Simulation summary

At the r2SCAN meta-GGA level, an O atom (bonded to 1 In and 2 Ga; 3.30 Å from the defect) at an O vacancy holding two H (charge +2; as one H on metal and a hydroxyl; the missing O was bonded to 2 In and 2 Ga; nearest metals Ga at 1.8 Å, In at 2.0 Å, Ga at 2.4 Å, In at 2.6 Å and In at 3.7 Å) in amorphous InGaZnO4 generated with a cooling rate of 270 K/ps (remark: not checked against measurements; a learned potential made the glass; without the cell's charged background, about 0.2 eV higher per unit of positive charge; with the core hole its sign may differ) shows an initial-state O 1s binding-energy shift (relative to its element's mean in the defect-free film) of 0.21 eV and an initial-state O 1s binding-energy shift (relative to the same atom without the defect) of 0.09 eV.